[r²SCAN] Zn-site-doped ZnO (P63mc, [Bi]/([Bi]+[Zn]) = 2.78%, N_Bi = 1.2×10²¹ cm⁻³), periodic charge-neutral doping, pristine r2SCAN lattice constants, SOC not included (remark: not checked against measurements): calculated undoped host band gap = 1.232 eV